First-principles data

We ran r2SCAN+D3(BJ) on HfS3SeW (R3m, No. 160) (cell parameters taken from TiWS3Se) and found that its mean nearest-neighbour distance is 2.470 angstrom and its mean distance between the hafnium site and the 6 closest atoms is 2.488 angstrom.
When Fe5Pt2Rh (I4/mmm, No. 139) ((001) in-plane biaxial strain of +2%, no out-of-plane cell relaxation) is calculated with DFT-PBEsol, the mean nearest-neighbour distance is 2.637 angstrom, the d_min(Fe–first shell) is 2.637 angstrom and the distance from Fe to its farthest first-shell neighbor is 2.686 angstrom.
We ran DFT-r2SCAN on N5O2Ta2Y3 (I4/mmm, No. 139) (cell parameters taken from La3Ta2N5O2) and found that its mean nearest-neighbour distance is 2.171 angstrom and its average distance from the Y site to its first coordination shell is 2.753 angstrom.
When BaRuO4 (I41/a) (on the lattice of CaRuO4) is calculated with DFT-r2SCAN, the mean nearest-neighbour distance is 1.873 angstrom and the mean distance between the barium site and the 8 closest atoms is 2.492 angstrom.
When IrO6RbSb (P312, No. 149) (cell parameters taken from RbIrAsO6) is calculated with DFT-r2SCAN, the mean nearest-neighbour distance is 2.024 angstrom and the mean distance between the antimony site and the 6 closest atoms is 1.971 angstrom.
We ran DFT-r2SCAN on Cd4Pb3S6Se (R3m, No. 160) (cell parameters taken from Cd4Hg3S6Se) and found that its mean nearest-neighbour distance is 2.551 angstrom and its mean distance between the lead site and the 4 closest atoms is 2.757 angstrom.
When RuSi2 (Pnnm, No. 58) (cell parameters taken from CoSi2) is calculated with DFT-r2SCAN, the mean nearest-neighbour distance is 2.281 angstrom and the mean distance between the ruthenium site and the 8 closest atoms is 2.391 angstrom.
When RhSb2 (P21/c) (+2.4% uniaxial strain along [100], other dimensions held) is calculated with DFT-r2SCAN, the mean nearest-neighbour distance is 2.641 angstrom, the d_min(Sb–first shell) is 2.613 angstrom and the distance from Sb to its farthest first-shell neighbor is 2.902 angstrom.
We ran DFT-r2SCAN on VSe (P63/mmc) (+2.4% uniaxial strain along [1-100], other dimensions held) (remark: not the ground state) and found that its mean nearest-neighbour distance is 2.696 angstrom, its d_min(Se–first shell) is 2.696 angstrom and its distance from Se to its farthest first-shell neighbor is 2.715 angstrom.
We ran DFT-r2SCAN on InGaAs2 (P-4m2) (on the lattice of InGaSb2) and found that its mean nearest-neighbour distance is 2.720 angstrom and its mean distance between the arsenic site and the 4 closest atoms is 2.751 angstrom.
When Al5Ir6Si (Cmmm, No. 65) (cell parameters taken from Co6Al5Si) is calculated with DFT-PBEsol, the mean nearest-neighbour distance is 2.418 angstrom and the mean distance between the iridium site and the 14 closest atoms is 2.594 angstrom.
When AsCuNb6P (P-6, No. 174) ((0001) in-plane biaxial strain of +2.4%, no out-of-plane cell relaxation) is calculated with DFT-r2SCAN, the mean nearest-neighbour distance is 2.594 angstrom, the d_min(Cu–first shell) is 2.562 angstrom and the distance from Cu to its farthest first-shell neighbor is 2.562 angstrom.
We ran DFT-PBEsol on PdNi2Zn (P4/mmm) (on the lattice of PdNi2Al) and found that its mean nearest-neighbour distance is 2.556 angstrom and its mean distance between the zinc site and the 12 closest atoms is 2.575 angstrom.
When Al3Ga3N7Sc (Cm, No. 8) (under uniaxial strain of -4.5% in the [010] direction, other dimensions fixed) is calculated with DFT-r2SCAN, the mean nearest-neighbour distance is 1.889 angstrom, the d_min(Sc–first shell) is 2.017 angstrom and the distance from Sc to its farthest first-shell neighbor is 2.085 angstrom.
When Cs2AgCoCl6 (P-3m1) (on the lattice of Rb2AgCoCl6) is calculated with DFT-PBEsol, the mean nearest-neighbour distance is 2.529 angstrom and the mean distance between the cesium site and the 9 closest atoms is 3.468 angstrom.
We ran DFT-r2SCAN on Hg2MgS3 (P-3m1, No. 164) (cell parameters taken from MgHg2Se3) and found that its mean nearest-neighbour distance is 2.810 angstrom and its mean distance between the sulfur site and the 6 closest atoms is 2.839 angstrom.
We ran DFT-HSE06 on K6OSe2 (P-3m1, No. 164) (under +4.5% shear between [1-100] and [0001]) and found that its mean nearest-neighbour distance is 2.744 angstrom, its d_min(K–first shell) is 2.575 angstrom and its distance from K to its farthest first-shell neighbor is 2.578 angstrom.
We ran DFT-r2SCAN on OPRuY (P4/nmm, No. 129) ((001) in-plane biaxial strain of +1%, no out-of-plane cell relaxation) and found that its mean nearest-neighbour distance is 2.288 angstrom, its d_min(Ru–first shell) is 2.316 angstrom and its distance from Ru to its farthest first-shell neighbor is 2.316 angstrom.
When In2Se (Fmm2, No. 42) (cell parameters taken from In2Te) is calculated with DFT-r2SCAN, the mean nearest-neighbour distance is 2.974 angstrom and the mean distance between the selenium site and the 6 closest atoms is 3.052 angstrom.
We ran DFT-r2SCAN on Al3O2SY9 (P-3m1, No. 164) (under uniaxial strain of +1.5% in the [0001] direction, other dimensions fixed) and found that its mean nearest-neighbour distance is 2.600 angstrom, its d_min(Al–first shell) is 3.430 angstrom and its distance from Al to its farthest first-shell neighbor is 3.509 angstrom.
When YLuAl2O6 (P-3m1) (on the lattice of YLuSc2O6) is calculated with DFT-HSE06, the mean nearest-neighbour distance is 2.040 angstrom and the mean distance between the aluminum site and the 5 closest atoms is 2.002 angstrom.
We ran DFT-PBEsol on PbZnSnS3 (P3m1) (on the lattice of PbCdSnS3) and found that its mean nearest-neighbour distance is 2.687 angstrom and its mean distance between the zinc site and the 6 closest atoms is 2.701 angstrom.
We ran DFT-r2SCAN on Ti3SnO8 (P2) (+1.5% uniaxial strain along [100], other dimensions held) and found that its mean nearest-neighbour distance is 1.914 angstrom, its d_min(Ti–first shell) is 1.868 angstrom and its distance from Ti to its farthest first-shell neighbor is 2.170 angstrom.
We ran DFT-PBEsol on Cu2HgSnS3Te (Cm) (+1.8% shear strain between [001] and [010]) and found that its mean nearest-neighbour distance is 2.372 angstrom, its d_min(S–first shell) is 2.258 angstrom and its distance from S to its farthest first-shell neighbor is 2.595 angstrom.